Crystal; Case; Theory; Remark; BE(Ir 4f7/2) relative to the Fermi edge with single-line experimental calibration [eV]; Ir 4f7/2 binding energy shift relative to the substrate peak [eV]; Ir 4f7/2 initial-state shift vs. the substrate line [eV]; Final-state (screening) contribution to the Ir 4f7/2 binding energy shift from the substrate line [eV]
bare Ir(111); "surface Ir atom (bonded to H and 9 Ir; level with the adsorbate-free surface's top heavy atom; one of 4 alike) beside reacted SiH3(NEt2) (split into C4H10NSi (on Ir) and 3 × H (on Ir)), coverage 0.98 per nm²"; r2SCAN ΔSCF on r2SCAN+rVV10 geometries; "its lab check passed, but had no case like this; other products may be lower"; 60.36; -0.45; -0.46; 0.01